Calculated properties

Calculations on gaseous RuF3Cl⁻ (quartet, anion of: chlorotrifluororuthenium) with ωB97X-D3(BJ) yield a minimum Ru–F distance between central atom and ligand of 1.884 Å, a longest Ru(center)–F(ligand) distance of 1.902 Å, a Ru–Cl interatomic distance of 2.291 Å, a minimum Cl-Ru-F angle of 91 degrees, a largest angle subtended at Ru by Cl and F of 180 degrees and a narrowest F–Ru–F angle of 89 degrees.